{"formula": "amorphous InGaZnO4 with 6.9 OH per nm²", "case": "Zn atom (in HOZn; bonded to O, and to 3 O of the surface) of the adsorbed product of the step O-ZnEt* + H2O → O-Zn(OH)* + C2H6 (earlier: ZnEt2 binds at O-H and loses Et as C2H6), coverage 0.86 per nm²", "xc": "r²SCAN+rVV10", "remark": "one small patch, and a learned potential made the glass; the surface is metastable, as it has a lower form; the product may have lower forms", "d(Zn–O) [Å]": 1.91, "shortest Zn–O bond length to the surface [Å]": 1.89, "distance from Zn to the farthest surface O atom bonded to it [Å]": 2.13, "vertical offset Δz from the highest non-H atom of the pre-adsorption surface [Å]": -0.3}